DFT results

| formula | space group | case | theory | remark | result |
|---|---|---|---|---|---|
| tetragonal intermetallic MnCuZn6 | P4/mmm | substitutional Cr on the Mn site (Cr_Mn), 1 in every 4 substituted | DFT-r2SCAN | - | ΔE_sub 0.36 eV |
| orthorhombic lanthanum rhodium cobalt boride (La2Rh3Co2B4) | Fmmm | neutral Rh-on-La antisite (Rh_La), supercell size: 33 atoms | HISS | - | N(E) within ~0.4 eV of E_F 0.190 states/eV per atom |
| orthorhombic intermetallic RuRh5Al6 | Immm | - | DFT (LDA) | doubtful: it includes the strain energy of another functional's geometry | formation enthalpy -1.06 eV/atom |
| hexagonal Ta4C2SbAs(11-20) | P-6m2 | film thickness 8.3 Å | DFT-r2SCAN | - | surface formation energy 2.17 J m-2 |